DFT results

F-doped 2H-MoSe2 (P63/mmc) with 1% of Se sites substituted (3.2×10²⁰ cm⁻³), no SOC, bulk layered, periodic neutral dopants at the undoped r2SCAN+rVV10 lattice constants, m site by TASK on r²SCAN+rVV10 geometries (remark: not checked against measurements; another form is close in energy, and other methods may prefer it) -> F contribution to the conduction band minimum 0.8 %, E_c(minority spin) − E_c(majority spin) 0.005 eV